{"compound": "AlSiTe", "space_group": "R-3m, #166", "method": "an optimally tuned hybrid with spin-orbit coupling", "calculated bandgap [eV]": 1.76}
{"compound": "MgCo7B16O32", "space_group": "C2, #5", "method": "r²SCAN+U", "calculated bandgap [eV]": 3.16}
{"compound": "cadmium gallium sulfide (Cd2Ga2S5)", "space_group": "R3m, #160", "method": "hybrid DFT (HSE06)", "calculated bandgap [eV]": 0.00}
{"compound": "magnesium indium selenide", "space_group": "R-3m, #166", "method": "hybrid DFT (HSE06)", "calculated bandgap [eV]": 1.29}
{"compound": "LiLaSb", "space_group": "P4/nmm", "method": "optB88-vdW", "calculated bandgap [eV]": 0.00}
{"compound": "Sr2Pt3 intermetallic", "space_group": "R-3m, #166", "method": "DFT (r2SCAN)", "calculated bandgap [eV]": 0.00}
{"compound": "NaInTe2", "space_group": "I-42d", "method": "hybrid DFT (HSE06)", "calculated bandgap [eV]": 2.10}
{"compound": "ordered Mg0.75Zn0.25S", "space_group": "P-43m, #215", "method": "DD-RSH-CAM with spin-orbit coupling", "calculated bandgap [eV]": 5.09}
{"compound": "AgCd2ScSe2S2", "space_group": "Cm, #8", "method": "r²SCAN+rVV10", "calculated bandgap [eV]": 1.59}
{"compound": "CsAuI2Cl", "space_group": "I4/mmm", "method": "hybrid DFT (HSE06)", "calculated bandgap [eV]": 0.82}
{"compound": "calcium gallium phosphide (CaGa2P2)", "space_group": "P63/mmc, #194", "method": "hybrid DFT (HSE06)", "calculated bandgap [eV]": 0.76}
{"compound": "Mn3Nb6O11", "space_group": "P-3m1", "method": "hybrid DFT (HSE06)", "calculated bandgap [eV]": 1.30}
{"compound": "TlPd3O4", "space_group": "Fm-3m", "method": "hybrid DFT (HSE06)", "calculated bandgap [eV]": 2.64}
{"compound": "Magnéli phase V5O9", "measured": "band gap = 0.2 eV", "method": "hybrid DFT (HSE06)", "calculated bandgap [eV]": 1.47}
{"compound": "Mg2Si", "space_group": "Fm-3m", "measured": "band gap = 0.77 eV (antifluorite, 0 K, indirect)", "method": "QSGW", "calculated bandgap [eV]": 0.87}
{"compound": "Sr3In2(AsO4)4", "space_group": "P21/c, #14", "method": "hybrid DFT (HSE06)", "calculated bandgap [eV]": 4.95}